Q: What does r2SCAN+rVV10 give for cubic K₂SnCl₆(110) covered by cubic Ni₃Ge(110) (remark: this method failed a lab check: work of separation)?
A: The work of separation W_sep is 1.57 J/m².

Task: estimate the r2SCAN result for an ErSb/InGaP₂(110) Schottky contact.
Answer: specific interface energy γi 0.338 J/m²

Task: estimate the r2SCAN+rVV10 result for cubic AgCl(110) covered by rhombohedral LiRhO₂(0001).
Answer: work of separation W_sep 0.993 J/m², shortest distance across the interface 2.15 Å and interface dipole potential step ΔV -2.60 eV

Q: What does r2SCAN give for an OsZr/amorphous HfSiO₄ gate stack (remark: a learned potential made the glass)?
A: The metal work function after separation from the dielectric is 3.13 eV and the unrelaxed work of adhesion is 2.26 J/m².

Task: estimate the r2SCAN+rVV10 result for monoclinic Ta₂Se₃(101̄) covered by hexagonal YGa₂(101̄1).
Answer: work of separation W_sep 0.878 J/m², shortest distance across the interface 2.53 Å and contact potential Vc -0.443 eV

Q: What does r2SCAN+rVV10 give for cubic SrSe(100) covered by zinc-blende ZnTe(110)?
A: The work of separation W_sep is 0.256 J/m², the shortest distance across the interface is 2.55 Å and the interface dipole potential step ΔV is 0.971 eV.

Task: estimate the a dielectric-dependent hybrid + spin-orbit coupling result for SrHfO₃/LaLuO₃, (001) orientation, at the in-plane lattice constant of LaLuO₃ (remark: this method failed a lab check: barrier for electrons).
Answer: CBO (second layer relative to the first layer) 1.04 eV

Task: estimate the r2SCAN+rVV10 result for hexagonal BeO(112̄0) covered by SiC(110) (F4̄3m).
Answer: work of separation W_sep 0.748 J/m², shortest distance across the interface 1.68 Å and interface dipole potential step ΔV 1.43 eV